crystal & symmetry & functional & enthalpy of formation [eV per atom] \\
\hline
HgPb & P-6m2 & PET-MAD-S 1.6 (machine-learned potential) & 0.0 \\
Y2MnIrPb2 & P-4m2 & PET-OMat-S (machine-learned potential) & -0.3 \\